Calculated properties

CsBeSi3P5 (C2/c) / r2SCAN+rVV10 / ΔHf -0.45 eV atom⁻¹
Zr₅ThC₂N₄ (P2₁/m) / r²SCAN / ΔHf -1.59 eV atom⁻¹
Pd2Te3S (P63mc) / r2SCAN+rVV10 / ΔHf -0.27 eV atom⁻¹
LaCaAsTe (P4/mmm) / GGA-PBEsol / ΔHf -1.52 eV atom⁻¹
hexagonal NiSrO₃ / r²SCAN / ΔHf -1.94 eV atom⁻¹
VSiAs (Pnma) / GGA-PBEsol / ΔHf -0.49 eV atom⁻¹
Sn₁₂RhGe₃O₃₁F (Fmm2) / HSE / ΔHf -1.63 eV atom⁻¹
NbTaC (Pmc2₁) / r²SCAN / ΔHf -0.64 eV atom⁻¹
GaAu₁₄Mg (P4/mmm) / r²SCAN / ΔHf -0.11 eV atom⁻¹
AgB₃O₅ (P2₁2₁2) / HSE / ΔHf -2.10 eV atom⁻¹
Cd₂HgBaGeS₆ (Cc) / HSE / ΔHf -0.88 eV atom⁻¹
Mn₇Ag₈PoF₄₈ (P1) / r²SCAN / ΔHf -2.13 eV atom⁻¹
Cu4TiS4 (P-43m) / HSE / ΔHf -0.75 eV atom⁻¹
ZrOSe (P2₁3) / r²SCAN / ΔHf -2.63 eV atom⁻¹
Zr₈Lu₇N₁₆ (R3̄m) / r²SCAN / ΔHf -1.93 eV atom⁻¹
Ir₃Co₂ (R3̄m) / r²SCAN / ΔHf 0.01 eV atom⁻¹